Simulation summary

compound; case; method; remark; Zr 3d5/2 core-electron binding energy (CEBE) from the adsorbate-free substrate's vacuum level on a scale anchored to one measured line [eV]
clean m-ZrO2(-111); "surface Zr atom (bonded to 7 O, and to F of the adsorbate; 1.6 Å below the adsorbate-free surface's top heavy atom) beside reacted SiF4 (split into F3Si (on O and Zr) and F (on Zr)), surface concentration Γ = 0.75 nm⁻²"; PBEsol ΔSCF on r2SCAN+rVV10 geometries; "its lab check passed, but had no case like this; its calibration, in a metal, may not carry over; other products may be lower; less sure for a transition metal in a compound"; 186.67